SnV2I6 in R3m, ion: I, by: vacancy, directions: 1
functional: a search for hops corrected in HSE06 (with a learned potential, which alone relaxed some or all structures)
remark: here with no correction for the supercell's size
V_I hopping barrier E_mig for the easiest percolating pathway at the HSE06 level: 1.56 eV

vacancy-ordered double perovskite cesium hexaiodostannate(IV), ion: I, by: vacancy, directions: 1
functional: a search for hops corrected in HSE06 (with a learned potential, which alone relaxed some or all structures)
remark: here with no correction for the supercell's size
V_I hopping barrier E_mig for the easiest percolating pathway at the HSE06 level: 0.60 eV